Simulation summary

formula & system & theory & remark & result \\
\hline
5-layer stack of WSe2 in AbA CaC AcA CaC AcA stacking & stacking order: bottom → top, anions: uppercase & rev-vdW-DF2 & not checked against measurements & valence band maximum relative to the vacuum above -5.090 eV; conduction band minimum relative to the vacuum above -4.058 eV \\
multilayer MoS$_2$ with 4 layers in AbA–BcB–CbC–BcB registry & stacking order: bottom → top, anions: uppercase & HSE06 on r2SCAN+rVV10 geometries & not checked against measurements & valence band maximum relative to the vacuum above (at Γ) -5.793 eV; share of the valence band maximum on layer 1 from the bottom 10 %; share of the valence band maximum on layer 2 from the bottom 41 %; share of the valence band maximum on layer 3 from the bottom 40 %; share of the valence band maximum on layer 4 from the bottom 10 %; conduction band minimum relative to the vacuum above (at K) -4.261 eV \\
a 6-layer stack of WS2 in AbA BcB CaC AbA BcB CaC stacking & sites lettered from the bottom, anions in capitals & HSE06 on r2SCAN+rVV10 geometries & not checked against measurements & valence band maximum relative to the vacuum above (at Γ) -5.600 eV; share of the valence band maximum on layer 1 from the bottom 0.00 %; share of the valence band maximum on layer 2 from the bottom 3 %; share of the valence band maximum on layer 3 from the bottom 14 %; share of the valence band maximum on layer 4 from the bottom 32 %; share of the valence band maximum on layer 5 from the bottom 38 % \\